Calculated properties

When a neutral Cs-on-K antisite (Cs_{K}) in InKCs2Br4 (space group #10) (vs. pure elements, 32 atoms/cell) is calculated with DFT-PBEsol, the formation energy is 0.0 eV.